DFT results

We ran PBEsol on the (11-20) surface of rubidium hexafluoroantimonate (R-3) (15.5 Å thick layer) and found that its surface energy γ is 0.08 J/m2.

When the (010) surface of distorted 1T-niobium(IV) telluride (5.5 Å thick layer) is calculated with r²SCAN (remark: doubtful: it includes the strain energy of another functional's geometry), the surface energy γ is 0.46 J/m2.

We ran PBE on the (110) surface of chalcopyrite copper indium selenide (I-42d) (4.2 Å thick layer) and found that its surface energy γ is 0.26 J/m2.

When the (11-20) surface of ordered In0.5Ga0.5N (P3m1) (10.2 Å thick layer) is calculated with PET-OMAD-S+D3(BJ) (machine-learned potential), the surface energy γ is 1.73 J/m2.

We ran PBE+D3(BJ) on the (001) surface of rock-salt BaS (Fm-3m) (19.3 Å film) and found that its surface energy γ is 0.47 J/m2.

When the (110) surface of stannic sulfide (I-42d) (9.5 Å thick layer) is calculated with RPBE+D3 (remark: doubtful: it includes the strain energy of another functional's geometry), the surface energy γ is 0.68 J/m2.

When the (110) surface of Heusler GeLiPd2 (4.2 Å thick layer) is calculated with PET-MAD-S 1.6 (machine-learned potential), the surface energy γ is 0.86 J/m2.

When the (001) surface of Al4GeO8 (C2/m) (15.2 Å thick layer) is calculated with MACE-MPA-0 (machine-learned potential), the surface energy γ is 1.27 J/m2.

We ran PET-OMAD-S (machine-learned potential) on the (0001) surface of hcp copper (4.2 Å thick layer) and found that its surface energy γ is 1.63 J/m2. Experimentally, Cu (Fm-3m) has a mean surface energy of 1.65 J/m² (solid-vapor).

When the (100) surface of Cr3B4 (chromium boride) (Immm) (7.2 Å thick layer) is calculated with PBE (remark: doubtful: it includes the strain energy of another functional's geometry), the surface energy γ is 3.69 J/m2.

We ran r²SCAN on the (111) surface of fluorite-type cobalt disilicide (Fm-3m) (12.3 Å thick layer) and found that its surface energy γ is 1.69 J/m2.

When the (010) surface of NbMnB2 (niobium manganese boride) (Amm2) (6.4 Å thick layer) is calculated with PBE, the surface energy γ is 3.14 J/m2.